Within PBE0-D3(BJ)//ωB97X-D3(BJ), dissociative electron ionisation of isolated Y(OAc)₃ (products: Y(OAc)₂, rearranged OAc⁺, 2 e⁻) (remark: not checked against measurements) is found to have a thermochemical threshold at 0 K of 13.75 eV. Within CCSD(T)//ωB97X-D3(BJ), the gas-phase dissociative electron attachment e⁻ + TiCl3(NMe2) → TiCl2(NMe2) + Cl⁻ (remark: not checked against measurements; some of this molecule's thresholds have a large triples correction) is found to have a thermochemical threshold at 0 K of 0.75 eV.